TiBr4 adsorbed on bare C54-TiSi2(001), coverage 0.64 per nm², intact | rev-vdW-DF2 (remark: partly dissociated, with a bond stretched by over 18%; the thin slab distorts; the surface is metastable, as it has a lower form) | d_min(Ti_ads-Si_surf) 2.48 Å